Simulation summary

1. substitutional Ru on the Ta site in amorphous Ta50N32O18, unweighted average over sites: r2SCAN meta-GGA (remark: not checked against measurements; a learned potential made the glass; the electronic state varies in some hops; some hops differ from the host atom's; sites were chosen for an easy hop of the host's atom) vacancy-assisted diffusion activation energy measured from the Ta self-diffusion value (difference of migration barriers, less the binding to the vacancy) 0.80 eV
2. Bi on Ta's site in amorphous TaC, mean over sites: RPBE on r2SCAN geometries (remark: not checked against measurements; a learned potential made the glass; some hops don't start from their lowest state; some hops differ from the host atom's; only 1 site gave a value; sites were chosen for an easy hop of the host's atom) vacancy-assisted diffusion activation energy measured from the Ta self-diffusion value (difference of migration barriers, less the binding to the vacancy) -1.73 eV